Computed values

[r2SCAN] MgNiAl3 (P21/m, #11): average atomic basin volume of magnesium from Bader analysis = 7.4 Å^3, average atomic basin volume of nickel from Bader analysis = 30.5 Å^3, average atomic basin volume of aluminum from Bader analysis = 14.4 Å^3
[r2SCAN] RbK(OH)Cl (P21/m, #11): average atomic basin volume of rubidium from Bader analysis = 27.4 Å^3, average atomic basin volume of potassium from Bader analysis = 21.6 Å^3, average atomic basin volume of oxygen from Bader analysis = 20.8 Å^3, average atomic basin volume of hydrogen from Bader analysis = 3.8 Å^3, average atomic basin volume of chlorine from Bader analysis = 37.8 Å^3